Computed values

gaseous SiH2F2⁻, doublet, anion of: difluorosilane / ωB97X-D3(BJ) (remark: the ion is at best metastable) / Hirshfeld charge of the silicon atom: -0.02 e / Hirshfeld charge on each H atom: -0.15 e / Hirshfeld charge on each F atom: -0.34 e / Hirshfeld ρ$_{s}$(Si): 0.73 / Hirshfeld spin population on each H atom: 0.03 / Hirshfeld spin population on each F atom: 0.10
gaseous SiCl2I⁺, singlet, cation of: dichloroiodosilyl radical / ωB97X-D3(BJ) / Hirshfeld charge of the silicon atom: 0.51 e / Hirshfeld charge on each Cl atom: 0.10 e / Hirshfeld charge of the iodine atom: 0.29 e
gaseous SiMe3(nPr), name: trimethyl(propyl)silane / ωB97X-D3(BJ) / Hirshfeld charge of the silicon atom: 0.38 e / net Hirshfeld charge of each methyl (CH3) ligand: -0.10 e / Hirshfeld charge on the propyl ligand: -0.09 e
gaseous SiF(NH2)2, name: diamidofluorosilicon / ωB97X-D3(BJ) / Hirshfeld charge of the silicon atom: 0.37 e / Hirshfeld charge of the fluorine atom: -0.22 e / net Hirshfeld charge per NH₂ group: -0.07 e / Hirshfeld ρ$_{s}$(Si): 0.72 / Hirshfeld ρ$_{s}$(F): 0.07 / Hirshfeld spin population ρ$_{s}$ of each NH₂ ligand: 0.12